Calculations on GaSnN2 (R-3m, no. 166) (at 7.5 GPa) with GGA-PBE yield a unit cell dimension a of 3.206 angstrom, a c-axis length of 15.82 angstrom, a mass density of 7.658 g/cc and a mean nearest-neighbor separation of 2.235 angstrom.